| compound | symmetry | functional | remark | result |
|---|---|---|---|---|
| Ag₂Sb₂O₇ | Fd3̄m, no. 227 | r2SCAN meta-GGA | the magnetic order is undecided | total magnetic moment per atom 0.2 Bohr magnetons per atom |
| Ni5FeO6 | C2/m | r²SCAN+U | the magnetic order is undecided | total magnetic moment per atom 0.0 Bohr magnetons per atom |
| CoNiGaGe₂ | P3m1, no. 156 | DFT (PBEsol) | - | compression modulus 145 GPa |
| rocksaline MgWN₂ | - | r2SCAN meta-GGA | - | average volume per atom 10 Å^3/atom |
| La₂TaVO₆ | P2₁/c, no. 14 | r2SCAN meta-GGA | - | modulus of elasticity in shear 68 GPa; Young's modulus E 180 GPa |
| Na₅In₂Ga₃O₁₀ | P1̄, no. 2 | r²SCAN+rVV10 | - | average volume per atom 11 Å^3/atom |
| Er₂OsPt | Fm3̄m, no. 225 | r2SCAN meta-GGA | 4f moments left out | total magnetic moment per atom 0.0 Bohr magnetons per atom |
| TiSi₈N₁₂ | P2₁/m, no. 11 | r2SCAN meta-GGA | - | average volume per atom 11 Å^3/atom |